VCr$_3$Se$_5$S in P1, no. 1 was studied in MACE-MPA-0 (machine-learned potential), where its formation energy per atom equals -0.60 eV/atom. W10AgAu in C2/m was studied in r²SCAN-L, where its formation energy per atom equals 0.38 eV/atom. Ca$_4$PAsI$_2$ in P2/m, no. 10 was studied in N12 (remark: doubtful: it includes the strain energy of another functional's geometry), where its formation energy per atom equals -1.26 eV/atom. KAuC$_2$ in P4$_2$/mmc, no. 131 was studied in r2SCAN, where its formation energy per atom equals 0.11 eV/atom. Within r2SCAN, ordered Ag$_2$MgIn$_{0.5}$Ga$_{0.5}$ in P4/mmm, no. 123 is found to have a formation energy per atom of -0.14 eV/atom. Ca2Mg3Au in R-3m was studied in HSE06 (remark: doubtful: it includes the strain energy of another functional's geometry), where its formation energy per atom equals -0.30 eV/atom. Within PET-MAD-S 1.6 (machine-learned potential), KRhTe2 in R-3m is found to have a formation energy per atom of -0.74 eV/atom. Within LDA, Au$_2$CaGeSe$_2$Te$_2$ in C2, no. 5 (remark: doubtful: it includes the strain energy of another functional's geometry) is found to have a formation energy per atom of -0.41 eV/atom. ordered AlTeBr$_{0.25}$Cl$_{0.25}$I$_{0.5}$ in P1, no. 1 was studied in vdW-DF3-opt1, where its formation energy per atom equals -0.83 eV/atom. Within MS2, MgZn$_2$P$_2$ in P-3m1, no. 164 (remark: doubtful: it includes the strain energy of another functional's geometry) is found to have a formation energy per atom of -0.37 eV/atom. A15 Nb$_3$Te was studied in r2SCAN, where its formation energy per atom equals -0.23 eV/atom. Within PET-MAD-S 1.6 (machine-learned potential), GaB$_2$P$_3$ in Imm2, no. 44 is found to have a formation energy per atom of -0.36 eV/atom. NaAgGa$_2$S$_2$Te$_2$ in C2, no. 5 was studied in HSE06, where its formation energy per atom equals -0.68 eV/atom. Within WC, K$_3$Tl$_2$InI$_6$ in Cm, no. 8 is found to have a formation energy per atom of -1.34 eV/atom. Within PET-OMat-S (machine-learned potential), Zr$_2$AuCu in P4/mmm, no. 123 (remark: doubtful: it relaxed to a cell whose proportions differ from the given one's by over 8%) is found to have a formation energy per atom of -0.31 eV/atom. Ba$_4$Bi$_3$SbO$_{10}$ in P1, no. 1 was studied in HSE06, where its formation energy per atom equals -1.95 eV/atom. Within HSE06, In4AlAs5 in Imm2 is found to have a formation energy per atom of -0.41 eV/atom. Within r2SCAN, Ta$_2$Ag in P4/nmm, no. 129 is found to have a formation energy per atom of 0.15 eV/atom. VAu in P4/nmm, no. 129 was studied in HSE06 (remark: doubtful), where its formation energy per atom equals -0.07 eV/atom. 4H-carborundum was studied in RPA@r²SCAN, where its formation energy per atom equals -0.34 eV/atom. Experimentally, it has a formation enthalpy of -66.6 kJ/mol, or -0.345 eV/atom (4H). Within rMS-RPBEl, Hf$_2$InAlC in P4/mmm, no. 123 is found to have a formation energy per atom of -0.31 eV/atom. Within PET-OMat-S (machine-learned potential), NiRh$_2$Al$_3$ in P-3m1, no. 164 is found to have a formation energy per atom of -0.90 eV/atom. Within HSE06, ordered SnS$_{0.2}$Se$_{0.6}$Te$_{0.2}$ in I4mm, no. 107 is found to have a formation energy per atom of -0.34 eV/atom. LuTaSe4 in C2/c was studied in r2SCAN, where its formation energy per atom equals -1.23 eV/atom. Within r²SCAN+D3(BJ), Hf$_2$PtSe$_2$S$_2$Te$_2$ in Cm, no. 8 is found to have a formation energy per atom of -1.05 eV/atom. Within RPA@PBEsol, TiPtAg in I4mm, no. 107 (remark: doubtful: it includes the strain energy of another functional's geometry) is found to have a formation energy per atom of -0.53 eV/atom. Within PBEsol+D3(BJ), CsRb$_3$AuICl$_2$ in Pm, no. 6 is found to have a formation energy per atom of -1.50 eV/atom. ordered GaTe$_{0.5}$S$_{0.5}$ in C2/m, no. 12 was studied in PBEsol+D3(BJ) (remark: doubtful: it includes the strain energy of another functional's geometry), where its formation energy per atom equals -0.44 eV/atom. Hf3TiCN3 in P4/mmm was studied in r²SCAN+D3(BJ)-ATM+SOC, where its formation energy per atom equals -1.76 eV/atom. ordered Ga$_{0.25}$Al$_{0.75}$As in P3m1, no. 156 was studied in HSE06, where its formation energy per atom equals -0.58 eV/atom. MgGaAlS3Te in P1 was studied in LDA (remark: doubtful: it includes the strain energy of another functional's geometry), where its formation energy per atom equals -0.95 eV/atom. MoRu3Si4 in R3 was studied in PBEsol, where its formation energy per atom equals -0.61 eV/atom.